First-principles data

In2YBa in No. 123, (110) face, 13.8 Å thick by DFT (r2SCAN) => vacuum work function 3.12 eV
AgKCsSb in No. 40, (110) face, 5.1 Å thick by hybrid DFT (HSE06) => electron affinity (EA) 1.76 eV
Zn2Au2Pd5 in No. 12, (010) face, 4.0 Å thick by HISS (remark: doubtful: it includes the strain energy of another functional's geometry) => E_surf 1.35 J/m²
AlZn4Au3Sr2 in No. 21, substitutional Ag on the Au site (Ag_Au) (5-fold site), 1 out of 9 by PET-MAD-S 1.6 (machine-learned potential) (remark: doubtful: the cells may differ in a second way, such as a distortion that only some of them made, so their differences needn't come from the stated change) => substitution energy E_sub 0.93 eV